Calculated properties

Compound & Symmetry & Functional & Remark & Result \\
\hline
Ba2NbSnO6 & #225 & r2SCAN & - & density 6.469 g/cm³; mean distance to the nearest neighbour 2.214 Å; lattice constant a 8.424 Å; mean distance from Nb to its 6 nearest neighbours 1.995 Å; mean distance from Sn to its 6 nearest neighbours 2.217 Å \\
Pb2Sb2STe4 & #160 & LDA & without LO-TO splitting & highest zone-center phonon frequency 202 cm⁻¹ \\